| formula | system | method | remark | Hill bulk modulus [GPa] | Hill shear modulus [GPa] |
|---|---|---|---|---|---|
| polar orthorhombic (Pca21) Hf0.5Zr0.5O2 with S on 6.25% of the anion sites | stress-free, one quasi-random Hf16Zr16O60S4 cell | PBEsol | not checked against measurements | 199 | 87 |
| polar orthorhombic (Pca21) HfO2 with Al on 6.25% of the cation sites, Si on 3.12% of the cation sites and compensating vacancies on 1.56% of the O sites | stress-free, one quasi-random Hf29Al2SiO63 cell | r²SCAN | not checked against measurements; uncertain, as one strain is very soft | 186 | 67 |
| Y,Sc-codoped polar orthorhombic (Pca2_1) HfO$_{2}$ with Y on 6.25% and Sc on 6.25% of the cation sites and compensating vacancies on 3.12% of the O sites | cell and ions relaxed to zero stress, single Hf$_{28}$Y$_{2}$Sc$_{2}$O$_{62}$ SQS cell | r2SCAN+rVV10 | not checked against measurements | 218 | 103 |
| V-doped monoclinic HfO$_{2}$ (P21/c) with 12.5% of cation sites doped and charge-compensating cation vacancies on 3.12% of cation sites | cell and ions relaxed to zero stress, single Hf$_{27}$V$_{4}$O$_{64}$ SQS cell | r2SCAN+rVV10 | not checked against measurements | 191 | 85 |
| vacancy-compensated La-doped Pca2₁ Hf$_{0.5}$Zr$_{0.5}$O$_{2}$, La on 12.5% of cation sites and vacancies on 3.12% of O sites | cell and ions relaxed to zero stress, single Hf$_{14}$Zr$_{14}$La$_{4}$O$_{62}$ SQS cell | HSE06 | not checked against measurements; the polar phase is strongly distorted | 187 | 83 |
| polar orthorhombic (space group No. 29) ZrO$_{2}$ with Sc on 6.25% of cation sites, compensating V_O on 1.56% and uncompensated V_O on 1.56% of O sites | cell and ions relaxed to zero stress, single Zr$_{30}$Sc$_{2}$O$_{62}$ SQS cell | PBEsol | not checked against measurements | 202 | 95 |
| polar orthorhombic (Pca21) ZrO2 with La on 6.25% of the cation sites and H on 3.12% of the anion sites | stress-free, one quasi-random Zr30La2O62H2 cell | PBEsol | not checked against measurements | 195 | 95 |
| polar orthorhombic (Pca21) ZrO2 with Ca on 3.12% of the cation sites and Nb on 6.25% of the cation sites | stress-free, one quasi-random Zr29Nb2CaO64 cell | PBEsol | not checked against measurements | 200 | 100 |
| Pca2₁ HfO$_{2}$ with 3.12% La on cation sites and 1.56% F on anion sites | cell and ions relaxed to zero stress, single Hf$_{31}$LaO$_{63}$F SQS cell | LDA | not checked against measurements | 232 | 115 |
| polar o-phase HfO$_{2}$ with Si on 6.25% of cation sites, the dopants occupying neighbouring cation planes one after another, perpendicular to the Pca2_1 c axis | no external stress, supercell composition Hf$_{30}$Si$_{2}$O$_{64}$ | PBEsol | not checked against measurements; uncertain, as one strain is very soft | 198 | 91 |
| t-Hf$_{0.5}$Zr$_{0.5}$O$_{2}$:Cr (P42/nmc) with 12.5% Cr on the cation sublattice and 3.12% charge-compensating V_O on the O sublattice | cell and ions relaxed to zero stress, single Hf$_{14}$Zr$_{14}$Cr$_{4}$O$_{62}$ SQS cell | r2SCAN+rVV10 | not checked against measurements; the tetragonal cell is distorted, and is tetragonal only on average | 205 | 77 |
| vacancy-compensated Yb-doped Pca2₁ Hf$_{0.5}$Zr$_{0.5}$O$_{2}$, Yb on 12.5% of cation sites and vacancies on 3.12% of O sites | cell and ions relaxed to zero stress, single Hf$_{14}$Zr$_{14}$Yb$_{4}$O$_{62}$ SQS cell | PBEsol | not checked against measurements | 205 | 87 |
| polar orthorhombic (Pca21) Hf0.25Zr0.75O2 | stress-free, one quasi-random Zr24Hf8O64 cell | r2SCAN+rVV10 | not checked against measurements | 217 | 113 |
| vacancy-compensated Ca-doped Pca2₁ HfO$_{2}$, Ca on 9.38% of cation sites and vacancies on 4.69% of O sites | cell and ions relaxed to zero stress, single Hf$_{29}$Ca$_{3}$O$_{61}$ SQS cell | r²SCAN | not checked against measurements; the polar phase is strongly distorted; a more distorted form of the stress-free polar phase is lower | 196 | 84 |
| Pca2₁ ZrO$_{2}$ with 6.25% Te on the cation sites | cell and ions relaxed to zero stress, single Zr$_{30}$Te$_{2}$O$_{64}$ SQS cell | r2SCAN+rVV10 | not checked against measurements | 203 | 104 |
| polar orthorhombic (Pca21) Hf0.75Zr0.25O2 with uncompensated vacancies on 3.12% of the O sites | stress-free, one quasi-random Hf24Zr8O62 cell | r²SCAN | not checked against measurements | 210 | 112 |
| polar orthorhombic (Pca21) ZrO2 with Ce on 3.12% of the cation sites | stress-free, one quasi-random Zr31CeO64 cell | PBEsol | not checked against measurements | 207 | 101 |
| polar orthorhombic (Pca21) ZrO2 with N on 3.12% of the anion sites and F on 3.12% of the anion sites | no external stress, supercell composition Zr$_{32}$O$_{60}$N$_{2}$F$_{2}$ | r2SCAN+rVV10 | not checked against measurements | 214 | 108 |
| tetragonal (P42/nmc) HfO2 with Lu on 12.5% of the cation sites and Nb on 12.5% of the cation sites | stress-free, one quasi-random Hf24Lu4Nb4O64 cell | r2SCAN+rVV10 | not checked against measurements | 202 | 62 |
| polar orthorhombic (space group No. 29) Hf$_{0.5}$Zr$_{0.5}$O$_{2}$ with Al on 6.25% of cation sites, compensating V_O on 1.56% and uncompensated V_O on 1.56% of O sites | cell and ions relaxed to zero stress, single Hf$_{15}$Zr$_{15}$Al$_{2}$O$_{62}$ SQS cell | r2SCAN+rVV10 | not checked against measurements | 197 | 91 |
| polar Pca2₁ phase of ZrO$_{2}$ with 6.25 cat.% La and compensating vacancies on 1.56% of O sites, the La filling adjacent cation planes perpendicular to b in turn | no external stress, supercell composition Zr$_{30}$La$_{2}$O$_{63}$ | HSE06 | not checked against measurements | 189 | 96 |
| monoclinic (P21/c) Hf$_{0.5}$Zr$_{0.5}$O$_{2}$ with La on 12.5% and Ce on 6.25% of cation sites and compensating vacancies on 3.12% of O sites | cell and ions relaxed to zero stress, single Hf$_{13}$Zr$_{13}$La$_{4}$Ce$_{2}$O$_{62}$ SQS cell | r2SCAN+rVV10 | not checked against measurements | 169 | 79 |
| Al- and V-codoped o-ZrO$_{2}$ (Pca2₁), Al at 9.38% and V at 9.38% of the cation sublattice | cell and ions relaxed to zero stress, single Zr$_{26}$Al$_{3}$V$_{3}$O$_{64}$ SQS cell | PBEsol | not checked against measurements; uncertain, as one strain is very soft | 162 | 71 |
| polar orthorhombic (space group No. 29) ZrO$_{2}$ with Y on 6.25% of cation sites, compensating V_O on 1.56% and uncompensated V_O on 3.12% of O sites | cell and ions relaxed to zero stress, single Zr$_{30}$Y$_{2}$O$_{61}$ SQS cell | r2SCAN+rVV10 | not checked against measurements | 199 | 97 |
| vacancy-compensated Mn-doped Pca2₁ ZrO$_{2}$, Mn on 6.25% of cation sites and vacancies on 3.12% of O sites | cell and ions relaxed to zero stress, single Zr$_{30}$Mn$_{2}$O$_{62}$ SQS cell | r²SCAN | not checked against measurements | 192 | 92 |
| Mg- and Ta-codoped o-ZrO$_{2}$ (Pca2₁), Mg at 3.12% and Ta at 6.25% of the cation sublattice | cell and ions relaxed to zero stress, single Zr$_{29}$Ta$_{2}$MgO$_{64}$ SQS cell | PBEsol | not checked against measurements | 202 | 101 |
| Mg/W co-substituted Hf$_{0.5}$Zr$_{0.5}$O$_{2}$ (monoclinic, P21/c) with cation fractions of 3.12% and 3.12%, respectively | cell and ions relaxed to zero stress, single Hf$_{15}$Zr$_{15}$MgWO$_{64}$ SQS cell | r2SCAN+rVV10 | not checked against measurements | 174 | 95 |
| polar orthorhombic (Pca21) Hf0.75Zr0.25O2 | stress-free, one quasi-random Hf24Zr8O64 cell | HSE06 | not checked against measurements | 219 | 117 |
| vacancy-compensated Y-doped Pca2₁ Hf$_{0.5}$Zr$_{0.5}$O$_{2}$, Y on 12.5% of cation sites and vacancies on 3.12% of O sites | cell and ions relaxed to zero stress, single Hf$_{14}$Zr$_{14}$Y$_{4}$O$_{62}$ SQS cell | PBEsol | not checked against measurements | 202 | 85 |
| t-HfO$_{2}$:Fe (P42/nmc) with 6.25% Fe on the cation sublattice and 1.56% charge-compensating V_O on the O sublattice | cell and ions relaxed to zero stress, single Hf$_{30}$Fe$_{2}$O$_{63}$ SQS cell | r2SCAN+rVV10 | not checked against measurements; the tetragonal cell is distorted, and is tetragonal only on average | 202 | 76 |
| polar orthorhombic (Pca21) Hf0.5Zr0.5O2 with Y on 6.25% of the cation sites, Ga on 6.25% of the cation sites and compensating vacancies on 3.12% of the O sites | stress-free, one quasi-random Hf14Zr14Y2Ga2O62 cell | r²SCAN | not checked against measurements | 193 | 87 |
| Gd- and Ta-codoped o-HfO$_{2}$ (Pca2₁), Gd at 12.5% and Ta at 12.5% of the cation sublattice | cell and ions relaxed to zero stress, single Hf$_{24}$Gd$_{4}$Ta$_{4}$O$_{64}$ SQS cell | r2SCAN+rVV10 | not checked against measurements | 208 | 109 |